First-principles data

Sc2Rh5ZnB2 (scandium rhodium zinc boride) [P4/mbm] was studied in DFT (r2SCAN), where its mean Bader basin volume (Sc) equals 9.8 Å³, its mean Bader basin volume (Rh) equals 17.0 Å³, its mean Bader basin volume (Zn) equals 11.6 Å³ and its mean Bader basin volume (B) equals 7.4 Å³. BaSnSb2 (barium tin antimonide) [I4/mcm] was studied in r²SCAN+rVV10, where its mean Bader charge (Ba) equals 1.28 e, its mean Bader charge (Sn) equals 0.32 e and its mean Bader charge (Sb) equals -0.80 e. Within DFT (r2SCAN), ZnScInS4 (zinc scandium indium sulfide) [Imma] is found to have a bulk over shear modulus of 2.36, a longitudinal sound speed of 5.61 km/s, a transverse sound speed of 2.92 km/s, a mean sound speed of 3.27 km/s, a Debye temperature of 352 K and a minimum lattice thermal conductivity of 0.83 W/(m K). Within DFT (r2SCAN), As2O7Pd2 [C2/c] is found to have a distance to the next valence band of 0.00 eV. cubic rubidium hexafluorotitanate(IV) was studied in r²SCAN with spin–orbit coupling, where its valence spin splitting equals 0.00 meV, its valence spin splitting coefficient α equals 0.00 eV Å, its conduction spin splitting equals 0.00 meV and its conduction spin splitting coefficient α equals 0.00 eV Å. the Mn-Ir compound MnIr3 [Pm-3m] was studied in DFT (r2SCAN), where its permittivity at 633 nm (ε1) equals -12 and its permittivity at 633 nm (ε2) equals 32. As measured, GdSi (Pnma) has a density of 6.976 g/cm³ (X-ray). Within DFT (r2SCAN), gadolinium monosilicide [Pnma] is found to have a shear modulus of 65.0 GPa, a Young's modulus of 157 GPa, a Poisson ratio of 0.21, a density of 6.89 g/cm³, a hydrostatic bulk modulus of 88.7 GPa and a universal anisotropy index of 0.21. Within DFT (r2SCAN), Y2NiPd [Pmn21] is found to have a states at the Fermi level per eV per atom of its element (Y 4d) of 0.90, a states at the Fermi level per eV per atom of its element (Ni 3d) of 0.31 and a states at the Fermi level per eV per atom of its element (Pd 4d) of 0.11. Within DFT (r2SCAN), BaRhZn [P-6m2] is found to have an interband ε2 (3 eV) of 15 and an interband ε2 (5 eV) of 2.1. Within r²SCAN+rVV10, MnSbS3 [Pnma] is found to have a log moment slope with log volume of 0.18 and a hydrostatic bulk modulus of 37.7 GPa. RaSr5Te6 [C2/m] was studied in r²SCAN+rVV10, where its field gradient Vzz (Ra) equals 0.91 ×10²¹ V/m² and its field gradient's asymmetry (Ra) equals 0.60. Within DFT (r2SCAN), Cs2ZnZr2F12·6H2O [P2_1/c] is found to have an electron density of states mass of 22 m_e, an effective density of conduction states at 300 K of 2.6e+21 per cm³, a distance to the next conduction band of 0.00 eV, a hole density of states mass of 21 m_e, an effective density of valence states at 300 K of 2.4e+21 per cm³ and a distance to the next valence band of 0.00 eV. the Cu-Ag compound Cu7Ag [Cmmm] was studied in DFT (r2SCAN), where its unscreened plasma energy of free electrons equals 8.52 eV, its least unscreened plasma energy over polarisations equals 8.36 eV, its plasmonic quality −ε1/ε2 at 633 nm equals 1.4, its sunlight absorbed by an opaque piece equals 19 %, its daylight through a 10 nm film equals 41 % and its width of hyperbolic range equals 0.00 eV. Within DFT (r2SCAN), Sr(PF6)F [P-1] is found to have an elastic constant (C11) of 80.9 GPa, an elastic constant (C12) of 22.6 GPa, an elastic constant (C13) of 9.0 GPa, an elastic constant (C22) of 65.8 GPa, an elastic constant (C23) of 39.2 GPa and an elastic constant (C33) of 49.6 GPa. ScZr2AlC (scandium zirconium aluminum carbide) [P4/mmm] was studied in DFT (r2SCAN), where its field gradient Vzz (Sc) equals -10.0 ×10²¹ V/m², its field gradient's asymmetry (Sc) equals 0.00, its quadrupole coupling size (Sc) equals 53.4 MHz, its highest NQR line (Sc) equals 11.4 MHz, its field gradient Vzz (Zr) equals -25.0 ×10²¹ V/m² and its field gradient's asymmetry (Zr) equals 0.20. CaAc2ZrO6 [P21/c] was studied in DFT (r2SCAN), where its electrons per atom (filled shells, O 2p) equals 4.9 and its band centre from the valence band top (filled shells, O 2p) equals -1.36 eV.